DFT results

Hf3Zr2TiN6 in C2/m, (100) surface, 4.7 Å film by DFT (PBEsol) -> near-Fermi-level density of states (DOS, window half-width ≈ 0.2 eV) 0.626 states/eV per atom
zinc-blende indium antimonide, (110)-oriented surface, film 9.4 angstroms in thickness by HSE03 -> EA 3.72 eV; vs measured: electron affinity 4.59 eV (single crystal, (110) face, photoelectric threshold minus gap)
thallium arsenic selenide in R3m, neutral As_Se, relative to the pure elements, supercell of 28 atoms by MACE-MPA-0 (machine-learned potential) -> formation energy 1.23 eV
Zn2MgCdS2Se2 in P2 by DFT (PBEsol) -> K0 62 GPa
Li2ClBr in R-3m by DFT (PBE) -> a-axis length 3.772 Å, unit cell dimension c 18.46 Å
Ti2Zr in P-6m2, (11-20)-oriented surface, film 11.7 angstroms in thickness by r²SCAN+rVV10 -> near-Fermi-level density of states (DOS, window half-width ≈ 0.2 eV) 1.404 states/eV per atom
In3P2Sb in P3m1, (11-20) surface, 6.5 Å film by revPBE (remark: doubtful: it includes the strain energy of another functional's geometry) -> surface energy per unit area 0.39 J/m2
hafnium silicate in I-4m2 by DFT (PBEsol) (remark: doubtful) -> reciprocal of the direction-averaged inverse hole effective mass 5.282 m₀
NaCl-type barium oxide, (110)-oriented surface, film 7.9 angstroms in thickness by DFT (PBEsol) -> VBM depth below vacuum 2.79 eV; vs measured: BaO (Fm-3m): ionisation energy 5 eV (photoemission threshold)
rock-salt silver chloride, neutral V_Ag, Ag-rich limit, 32-atom supercell by DFT (PBEsol) -> formation energy 0.06 eV
chalcopyrite silver indium selenide in I-42d, (110)-oriented surface, film 8.6 angstroms in thickness by PBEsol+D3(BJ)-ATM -> EA 4.51 eV
CoPdO2 delafossite, (10-10)-oriented surface, film 5.8 angstroms in thickness by PW91 (remark: doubtful: it includes the strain energy of another functional's geometry) -> surface energy per unit area 1.94 J/m2
GaAlSb2 in Cm, Hg substituting for Al, under -1.5% of biaxial strain in the (11-20) plane, 1 in 8 by PET-OMat-S (machine-learned potential) -> energy of substitution 0.80 eV
Zn2CaSb2 in P-3m1, (10-11)-oriented surface, film 3.5 angstroms in thickness by DFT (PBE) -> surface energy per unit area 0.37 J/m2
InTe in P63/mmc, sheet, 1 layer by PBE+D3(BJ) -> VBM depth below vacuum 5.46 eV
Pd2Au3 in C2/m, (100) surface, 12.1 Å film by EAM (force field) -> surface energy per unit area 1.32 J/m2
stranskiite (Zn2CuAs2O8), (001)-oriented surface, film 12.6 angstroms in thickness by DFT (r2SCAN) -> surface energy per unit area 0.38 J/m2
aluminum nitride in P-6m2, sheet, 1L by PET-OMat-S (machine-learned potential) (remark: doubtful: it includes the strain energy of another functional's geometry) -> formation enthalpy -0.94 eV/atom
tetragonal calcium carbide, (110)-oriented surface, film 10.8 angstroms in thickness by DFT (r2SCAN) -> average distance from each atom to its closest neighbor 1.696 Å, separation of the film's two opposite outermost atomic planes 8.284 Å, smallest interatomic separation 1.254 Å
GeSiO4 in P2/c, (001)-oriented surface, film 4.7 angstroms in thickness by DFT (PBE) -> VBM depth below vacuum 7.84 eV
InScN2 in R-3m, (11-20)-oriented surface, film 4.9 angstroms in thickness by DFT (r2SCAN) -> surface energy per unit area 2.54 J/m2
NbRu2Al in P4/mmm by DFT (PBE) -> near-Fermi-level density of states (DOS, window half-width ≈ 0.2 eV) 0.310 states/eV per atom
wurtzite aluminum phosphide, (10-10)-oriented surface, film 16.7 angstroms in thickness by DFT-LDA -> computed band-gap energy 1.69 eV; vs measured: bulk AlP (zincblende, F-43m): band gap 2.45 eV (298 K, indirect)
ZrWS3Se in P3m1, neutral Zr_W, relative to the pure elements, supercell of 24 atoms by DFT (PBE) (remark: doubtful: it includes the strain energy of another functional's geometry) -> formation energy -1.46 eV
TiHfN2 in P4/mmm, (110)-oriented surface, film 8.7 angstroms in thickness by DFT (PBEsol) -> electron work function 2.36 eV
NaH3SeO5 in Cc by DFT (PBEsol) -> computed band-gap energy 3.81 eV
α-tungsten by DFT (PBE) -> electronic DOS g(EF) 0.425 states/eV per atom, Fermi velocity averaged over the Fermi surface 8.104 10⁵ m/s
dinickel boride in I4/mcm, C_B, sublattice concentration 1/8 by r²SCAN+rVV10 -> energy of substitution 2.26 eV
TaK3O8 in I-42m, neutral V_K (4-fold site), 24-atom simulation cell by DFT (PBEsol) -> computed largest energy gap near the Fermi level 3.386 eV, computed gap between the highest occupied and lowest unoccupied levels 0.000 eV
LaAu in Pm-3m, (110) surface, 21.0 Å film by PET-MAD-S 1.6 (machine-learned potential) -> surface energy per unit area 0.77 J/m2
Nb2Li16N8O in R-3, neutral V_N (site 1 of 2), 27-atom simulation cell by DFT (PBEsol) (remark: doubtful) -> total spin magnetic moment of the cell 0.927 μ_B
InAl in R-3m by DFT (PBE) (remark: doubtful: the k-mesh, or the interpolation on it, may be too coarse) -> near-Fermi-level density of states (DOS, window half-width ≈ 0.4 eV) 0.346 states/eV per atom